Calculated properties

We ran HISS+SOC on the (110) facet of tetragonal Ba2Se3 [I41md] (10.7 Å film) and found that its VBM depth below vacuum is 5.48 eV.

We ran vdW-DF on Fe substituting for Ni in NiWO4 [P2/c] (1 in 4) and found that its net spin magnetization integrated over the cell is 10 Bohr magnetons and its largest atomic spin magnetic moment is 3.724 Bohr magnetons.